First-principles data

r²SCAN+rVV10 gives a gain peak (mostly the O-H stretch of hydrogen-bonded OH bonded to Mo) in the infrared difference spectrum (after less before, reacting groups only, field normal to the surface, 20 cm-1 line width) of the step O-MoOCl3* + H2O → O-MoOCl2(OH)* + HCl (earlier: MoOCl4 binds at O-H and loses Cl as HCl) on α-cristobalite SiO2(101) with a single-silanol density of 4.9 nm⁻² (computational cell 1.6 nm² in area) (remark: such values missed their lab check in r2SCAN+rVV10; the product may have lower forms) a ν̃_harm of 3125 cm^-1.